Computed values

According to DFT-r2SCAN, RuNb3Ta2 [Cmmm] has a closest Nb–Ru contact distance of 2.75 Å and a closest Ta–Nb contact distance of 2.80 Å.
According to DFT-r2SCAN, MnZr2Ge2 [C2/m] has a 4d-projected electron count per Zr site in the occupied bands of 3.1, a barycentre of the filled part of the Zr 4d band referenced to the Fermi energy of -2.05 eV, a 3d-projected electron count per Mn site in the occupied bands of 5.7, a barycentre of the filled part of the Mn 3d band referenced to the Fermi energy of -2.70 eV, a 4s-projected electron count per Ge site in the occupied bands of 1.3 and a barycentre of the filled part of the Ge 4s band referenced to the Fermi energy of -9.41 eV.